Simulation summary

With r2SCAN meta-GGA, we obtain for a (111)-oriented TiNi₁₂Zn₃ surface (Im3̄m) (remark: on (111), next to Ni and Ti) a r2SCAN activation energy for N₂ dissociation from the gas phase of 0.68 eV, a ΔE‡_diss(N₂*, r²SCAN) of 1.53 eV, an energy of the N₂ dissociation transition state with the r2SCAN functional of 0.68 eV and a dissociative chemisorption energy of N₂ with fragments on neighbouring sites at the r²SCAN level of -0.78 eV. With DD-r2SCANH with spin-orbit coupling, we obtain for BaTa₂O₆ (barium metatantalate) (Pmma) a DD-r2SCANH minimum direct gap minus fundamental gap of 0.56 eV. With r2SCAN+rVV10, we obtain for Na₂Sr₃YCuZn₄Si₅ (R3m) a shear modulus G of 39 GPa and an elastic modulus (E) of 91 GPa. Calculations on Mg₄Hf₄Zr₈N₁₆H (I4mm) with r2SCAN meta-GGA yield a magnetic moment of 0.0 Bohr magnetons per atom. With r2SCAN+rVV10, we obtain for SbP₈ (P1̄) a magnetic moment of 0.0 Bohr magnetons per atom. With HSE06 hybrid DFT, we obtain for KS₉ (C2) a computed lowest direct bandgap of 2.56 eV. With r2SCAN+U, we obtain for a (010)-oriented Ca₂VWO₆ surface (P2₁/c) an E_vac − E_VBM of 4.3 eV. Calculations on InSnTe2 (R-3m) with r2SCAN+rVV10 yield a magnetic moment of 0.0 Bohr magnetons per atom. Calculations on Mo₆Cu₃Zn₂Al₁₃ (Pmmm) with r2SCAN meta-GGA yield a magnetic moment of 0.0 Bohr magnetons per atom. Calculations on a (100)-oriented Dy₄Mg₇Ge₆ surface (C2/m) (another cut) with r2SCAN meta-GGA yield a surface energy γ of 0.9 J/m². With r2SCAN meta-GGA, we obtain for LuHf₂Ta₄N₈ (P2/m) a theoretical density of 13.01 g/cc, a formation energy ΔEcp relative to the most competing phases of 78 meV atom⁻¹, an energy of cohesion of 7.36 eV per atom and an electronic density of states at the Fermi level N(EF) of 0.15 per eV per atom. Calculations on LiCuO (I4/mmm) with DFT (PBEsol) yield a compression modulus of 78 GPa. Calculations on Ba₃Ni₂PtO₉ (Pnma) with r2SCAN+U yield a weighted surface energy γ̄ (Wulff shape) of 0.83 J/m², a surface area fraction of the dominant form on the equilibrium crystal shape of 49 %, an equilibrium morphology flatness of 1.04, an elongation of the equilibrium crystal shape of 2.71, a Wulff shape sphericity Ψ of 0.82 and an E_f of a 5 nm nanoparticle of -1.747 eV per atom. With r2SCAN+rVV10, we obtain for Ni₂SbTe₂ (P6₃/mmc) a sliding energy barrier of 5.03 meV/Å² and a sliding barrier ΔE_slide (larger value if there are two inequivalent gaps) of 5.03 meV/Å². Calculations on a (0001)-oriented Ca₂Mg₁₂Mn₄Rh₉Pd₈ surface (P3̄m1) with r2SCAN meta-GGA yield a surface energy γ of 0.2 J/m². Calculations on ZrZnGe (Pnma) with r2SCAN meta-GGA yield a compression modulus of 123 GPa. With r2SCAN+rVV10, we obtain for cristobalite-type boron orthophosphate a shear modulus G of 67 GPa and an elastic modulus (E) of 150 GPa. Calculations on Ca₂PI (R3̄m) with the study of doping limits (r2SCAN, against HSE06's band edges) yield a p-type doping limit above the VBM of 0.44 eV, an n-type doping limit below the conduction band minimum of -0.62 eV and a max(n-type doping limit below CBM, p-type doping limit above VBM) of 0.44 eV. With DFT (PBEsol), we obtain for CdTe2 (Pnnm) a shear modulus G of 9 GPa and an elastic modulus (E) of 24 GPa. With r2SCAN+rVV10, we obtain for Ra₂CdO₃ (Pnma) a cell volume per atom of 20 Å^3/atom. Calculations on a (100)-oriented cubic zinc dioxide surface with r2SCAN meta-GGA yield a surface energy γ of 0.8 J/m². Calculations on La₂AcS₄ (Cmcm) with DFT (PBEsol) yield a magnetic moment of 0.0 Bohr magnetons per atom. Calculations on the (20-21) surface of Ti3SiN2 (P63/mmc) with r2SCAN meta-GGA yield a surface energy γ of 1.8 J/m². With r2SCAN meta-GGA, we obtain for MnCo₄Al₅ (P4/mmm) a compression modulus of 150 GPa.